DFT results

Formula & Symmetry & Method & r2SCAN-calculated K$_{Reuss}$ at 300 K [GPa] \\
\hline
Be$_{2}$SnSiP$_{4}$ & I$\bar{4}$ & r²SCAN, Reuss's bound at 300 K & 85.5 \\